Simulation summary

| Compound | Case | Theory | Remark | Result |
|---|---|---|---|---|
| Si-H-terminated α-cristobalite SiO2(101) (4.9 groups/nm²) | reaction Si-H* + MoCl5 → Si-MoCl4* + HCl, 1.63 nm² supercell | HSE06-D3(BJ)//r2SCAN+rVV10 | r2SCAN+rVV10 missed its lab check on barriers | activation barrier relative to the adsorbed state 1.18 eV; transition-state level, with the zero of energy at the separated reactants 0.54 eV |
| otherwise H-terminated 4H-SiC(11-20) | reaction SiCl4(g) → SiCl3* + Cl* (dissociative adsorption; SiCl3 goes to the C atom and Cl to the Si atom) at two bonded surface atoms (bare Si and bare C), 1.07 nm² surface cell | rev-vdW-DF2//r2SCAN+rVV10 | r2SCAN+rVV10 missed its lab check on barriers | Ea from the adsorbed state 0.42 eV; ΔE‡ measured from the infinitely separated reactants -0.02 eV; Ea,rev 1.44 eV; maximum uphill energy along the reaction pathway, from any state to any later one 0.42 eV |
| aminated monoclinic HfO2(001) with bridging NH2 and OH densities of 3.8 and 3.8 nm⁻² | etch step *Hf + *OH + HI(g) → *Hf-I + H2O(g) (HI turning OH into H2O), 1.06 nm² surface cell | r2SCAN+rVV10 | not checked against measurements; the surface is metastable, as it has a lower form | Ea from the adsorbed state 0.08 eV; relative energy of the transition state, with the separated reactants as zero -0.24 eV |
| bare cobalt(0001) | reaction SiMe2(NMe2)2 → SiMe2(NMe2)* + NMe2* (SiMe2(NMe2)2 = bis(dimethylamino)dimethylsilane), 0.84 nm² supercell | rev-vdW-DF2//r2SCAN+rVV10 | r2SCAN+rVV10 missed its lab check on barriers; crowded by its periodic images | activation barrier relative to the adsorbed state 0.86 eV; transition-state level, with the zero of energy at the separated reactants -0.24 eV |
| bare Ru(0001) | reaction Ta(NMe2)5 → Ta(NMe2)4* + NMe2* (dissociative adsorption), 1.01 nm² cell | r2SCAN+rVV10 | this method missed its lab check on barriers; crowded by its periodic images | Ea from the adsorbed state 0.42 eV; ΔE‡ measured from the infinitely separated reactants -1.96 eV; maximum uphill energy along the reaction pathway, from any state to any later one 0.42 eV |
| bare iridium(111) | reaction Ru(tmm)(CO)3 → Ru(tmm)(CO)2* + CO* (Ru(tmm)(CO)3 = tricarbonyl(trimethylenemethane)ruthenium), 1.02 nm² supercell | rev-vdW-DF2//r2SCAN+rVV10 | r2SCAN+rVV10 missed its lab check on barriers; the adsorbed molecule has a nearly broken bond | activation barrier relative to the adsorbed state 0.45 eV |
| Ge(100)-(2×1), with one Cl on each dimer atom | etch step (*Ge)2(*GeCl)GeCl + Cl2(g) → (*Ge)2GeCl2 + *GeCl2 (Cl2 breaking the Ge-Ge dimer bond), 1.28 nm² cell | RPBE//r2SCAN+rVV10 | r2SCAN+rVV10 missed its lab check on barriers; a lower path may exist; its electronic state is in doubt | Ea from the adsorbed state 1.60 eV; relative energy of the transition state, with the separated reactants as zero 1.73 eV; reverse reaction barrier 1.88 eV; effective activation energy Ea,eff (largest uphill climb from any state to a later one) 1.73 eV |
| TiN(111) with θ(O) = 1 at the next N sites and θ(H) = 1/3 on top of the O | reaction O-H* + Ru(EtCp)(NC4H4) → O-Ru(NC4H4)* + EtCpH (Ru(EtCp)(NC4H4) = (ethylcyclopentadienyl)(pyrrolyl)ruthenium), 0.93 nm² supercell | rev-vdW-DF2//r2SCAN+rVV10 | r2SCAN+rVV10 missed its lab check on barriers; the path was followed in a higher electronic state | activation barrier relative to the adsorbed state 2.41 eV; transition-state level, with the zero of energy at the separated reactants 1.18 eV |